First-principles data

formula	system	functional	remark	Si 2p core-level shift relative to the same atom in the defect-free structure [eV]	initial-state part of the defect-induced Si 2p BE shift (same atom, with vs. without the defect) [eV]	Si 2p ΔBE, final-state part (with defect minus without, same atom) [eV]
SiO2-covered Si(001) (model #2)	Si atom (bonded to 1 H at 1.65 Å, 1 O at 1.72 Å and 3 Si at 2.39 to 2.43 Å; bonded to the added H; 2.1 Å into the Si from the interface) at interstitial H (charge -1; 3.1 Å into the Si from the interface) in a stack	PBEsol ΔSCF on HSE06 geometries	atoms' shifts narrowly missed their lab check; one small model of the interface; the frozen core made Si's shifts 12% too large in test molecules	-0.92	-0.84	-0.08